Calculated properties

LaNi3Zn2 (Cmcm)
functional: DFT-PBEsol
density of states N(E) averaged over approximately EF ± 0.4 eV: 0.740 states/eV per atom
G_VRH: 35.98 GPa
modulus of elasticity (Hill average): 95.48 GPa
Voigt-Reuss-Hill Poisson ratio ν_VRH: 0.327
aggregate compressional wave velocity VP: 4.212 km/s
speed of sound (shear waves, polycrystal): 2.136 km/s

tetragonal Zr5Te4 (I4/m), bismuth on the zirconium site (12-fold site), 1 in 15
functional: DFT-r2SCAN
density of states N(E) averaged over approximately EF ± 0.4 eV: 0.552 states/eV per atom

orthorhombic HfTiBi (Pnma)
functional: PET-OMAD-S (machine-learned potential)
enthalpy of formation: -0.23 eV/atom

cubic Sr2TiSnO6 (Fm-3m)
functional: DFT-PBEsol
highest Γ-point phonon frequency of the simulation cell: 825.6 cm⁻¹

Zr2IrPtSi2 (Pmn21)
functional: MS0
density of states N(E) averaged over approximately EF ± 0.4 eV: 0.458 states/eV per atom

Pd5Au2Ag (Pbam), Cd substituting for Ag, 1 in 4
functional: r2SCAN+SOC
density of states N(E) averaged over approximately EF ± 0.4 eV: 0.953 states/eV per atom

hexagonal La3RhIn3Sn2 (P-62m)
functional: DFT-PBEsol
enthalpy of formation: -0.74 eV/atom

Ca3PdCu, slab model of the (010) surface, about 8 Å thick (on the ordered crystal's own axes), with Sr for the outermost Ca
functional: HSE03
remark: doubtful: this k-mesh is coarse for a metal
work function: 2.77 eV

tetragonal Au3Cu2 (I4/mmm)
functional: DFT-PBEsol
enthalpy of formation: -0.05 eV/atom

monoclinic MnFe3PtNi3 (Cm)
functional: HISS
remark: not the ground state
density of states N(E) averaged over approximately EF ± 0.4 eV: 0.224 states/eV per atom
DOS spin polarization near EF: -25.36 %
largest local magnetic moment (spin contribution): 4.042 μ_B

monoclinic zinc diarsenide, indium on the zinc site (site 2 of 2), 1 in 16
functional: DFT-r2SCAN
lattice parameter a: 9.280 Å
lattice constant b: 7.707 Å
c: 8.109 Å
avg. dopant–NN distance (4 neighbors): 2.652 Å
volumetric strain based on volume per atom: 1.433 %

tetragonal ordered CdSe0.5Te0.5(100) surface (P4/nmm), 4.2 Å film
functional: DFT-r2SCAN
electron affinity χ: 3.99 eV